Compound  Space group  Case  Functional  Third-order force as a percentage of the second-order force for classical thermal displacements  Percentage of the inverse lifetime of heat-carrying phonons due to four-phonon collisions  Coherence contribution to lattice thermal conductivity in percent
Mn5O9F  P1  at 600 K  r2SCAN+U+rVV10  19  8  4